First-principles data

Within PET-MAD-S 1.6 (machine-learned potential), rhombohedral Sc$_3$GaO$_6$ (scandium gallium oxide) (R3) (ε$_{biax}$ = -3% in the (11$\bar{2}$0) plane) is found to have an energy relative to the unstrained structure of 20.17 meV/atom and a direction-averaged in-plane stress σ$_{ip}$ (positive for tension) of -10.03 GPa.

Within rev-vdW-DF2, Ge4SSe3 (P21) (+2.4% uniaxial strain along [010]) is found to have an energy relative to the unstrained structure of 0.760 meV/atom and a uniaxial stress σ (positive in tension) of 0.519 GPa.